{"compound": "Mg4HgTe5", "space_group": "R-3m", "method": "revTPSS", "E_form [eV per atom]": -0.70}
{"compound": "AuNi3S", "space_group": "Pm-3m", "method": "PBEsol", "average volume per atom [Å3/atom]": 13.5}
{"compound": "C3Ge3Si4Sn2", "space_group": "Pmm2", "system": "+2% biaxial strain in (010), no Poisson relaxation", "method": "r2SCAN", "strain energy per atom [meV atom⁻¹]": 10.02, "average of the two in-plane principal stresses (tension taken as positive) [GPa]": 4.623}
{"compound": "zinc indate", "space_group": "Cmcm", "method": "PBEsol", "strong-absorption onset (α = 10 μm⁻¹) [eV]": 2.662, "optical reflectivity at a wavelength of 589 nm [%]": 18.71, "real part of the complex refractive index at 589 nm": 2.488, "extinction coefficient at 589 nm": 0.277, "real part of the complex refractive index at 193 nm": 2.331, "extinction coefficient at 193 nm": 1.124}